DFT results

Calculations on the gas-phase ligand-exchange reaction IrCl3 + SiH(CH3)3 → IrHCl2 + SiCl(CH3)3 with ωB97X-D3(BJ) yield a r_Ir–H (new bond in product 1) of 1.54 Å, a Mayer bond order between the newly bonded Ir and H atoms in the first product of 0.98, a first product's Hirshfeld charge on iridium of 0.21 e, a distance between the newly bonded Si and Cl atoms in the second product of 2.08 Å, a Si–Cl Mayer bond order in the second product (new bond) of 1.09 and a partial atomic charge of silicon in the second product (Hirshfeld method) of 0.39 e. Calculations on the precursor complex in the gas-phase ligand metathesis of IrH(CO)4 with Zn(C2H5)2 giving Ir(C2H5)(CO)4 and ZnH(C2H5) (singlet state) with ωB97X-D3(BJ) yield an Ir-H internuclear distance for the bond broken in going from reactants to products of 1.62 Å, a MBO(Ir–H) for the bond broken during the reaction of 0.76, a Zn-C internuclear distance for the bond broken in going from reactants to products of 1.97 Å, a MBO(Zn–C) for the bond broken during the reaction of 0.99, a r(Ir–C) for the bond made in the reaction of 3.96 Å and a Mayer bond order of the Ir–C bond formed in the reaction of 0.00.